First-principles data

Ti4SbN2S(11-20) surface (space group P-6m2), 7.9 Å slab by HSE06 hybrid DFT -> work function Φ 3.8 eV
Rh2W(001) surface (space group I4_1/amd), 5.7 Å slab by r2SCAN meta-GGA -> calculated E_gap 0.0 eV
Cd5S3Se2 (space group Imm2) by r2SCAN meta-GGA -> formation energy from the elements -0.8 eV/atom
CdSn5Se6 (space group C2/m), (010) surface, 18.8 Å film by DFT (PBEsol) -> calculated E_gap 0.0 eV
NbS (space group P-3m1), Pd atom occupying a Nb lattice site, 1-in-18 replacement by r2SCAN meta-GGA -> density of states within about 0.4 eV of the Fermi energy 0.540 states/eV per atom
Co3PdNi2 (space group P-6m2), (11-20) surface, 6.3 Å film by HSE06 hybrid DFT (remark: doubtful: it includes the strain energy of another functional's geometry) -> surface energy σ 1.0 J m⁻²
Ga2GeS(110) surface (space group I-42d), 15.8 Å slab by HSEsol -> calculated E_gap 1.5 eV
Ti2Zr3HfN4 (space group Cm) by r2SCAN+rVV10 (remark: doubtful: it includes the strain energy of another functional's geometry) -> mixing enthalpy with respect to C2/m Zr2TiN2 and C2/m Hf2TiN2 -0.783 meV/atom